compound  symmetry  case  method  remark  result
ordered Ni₃Zn₀.₅Cd₀.₅O₇  #146  -  GAM  -  volume 11.6 Å³ per atom
potassium hexafluoronickelate(IV)  #225  -  PBEsol+U  -  volume 14.6 Å³ per atom
Ca1 Cl4 Cu1  #140  -  GGA-PBEsol  -  density 3.081 g cm⁻³; mean NN distance 2.361 Å; cell length a 6.599 Å; length of lattice vector c 12.15 Å; average distance d_avg from Ca to the 8 nearest atoms 2.842 Å
Hf2TiSnZn2N2  Amm2  -  r²SCAN  -  density 9.469 g cm⁻³; mean NN distance 2.254 Å; cell length a 4.291 Å; length of lattice vector b 3.196 Å; length of lattice vector c 17.45 Å; average distance d_avg from Ti to the 4 nearest atoms 2.161 Å
Cu2 Ni1 Te4 Zn1  #121  silver-for-copper substitution (AgCu), on 1 of 8 sublattice sites  GGA-PBEsol  -  substitution energy 0.18 eV
Al3 C1  #166  germanium-for-aluminum substitution (GeAl) (12-fold site), on 1 of 21 sublattice sites  TASK  -  average DOS within approximately ±0.4 eV of the Fermi level 0.192 states/eV per atom
S2 Sb2 Te1  #166  2D slab, layer count 1  r2SCAN+D3(BJ)  -  VBM depth below vacuum 6.03 eV
In1 Sb2 Te4  #166  2D slab, layer count 1  r²SCAN  -  electron work function 4.62 eV
ordered FeGa₀.₂Al₀.₈  #123  (110)-oriented surface, 8.1 Å thin film  GGA-PBEsol  -  electron work function 4.63 eV
Cd6S2Se3Te  P3m1  Mg substituting for Cd (site 3 of 6), 1 in 24  PBE0-1/3  -  calculated maximum gap around the Fermi energy 1.860 eV; calculated HOMO-LUMO energy gap ΔEHL 1.860 eV; total spin moment ms of the cell 0.000 μ_B; maximum atom-resolved spin moment 0.000 μ_B
Ti6CuAl2  P-62m  -  BEEF-vdW  -  formation energy from the elements -0.18 eV/atom
Ti3VIn2  Amm2  -  rSCAN  doubtful  average DOS within approximately ±0.4 eV of the Fermi level 0.683 states/eV per atom; spin polarization around the Fermi energy 4.57 %; maximum atom-resolved spin moment 2.037 μ_B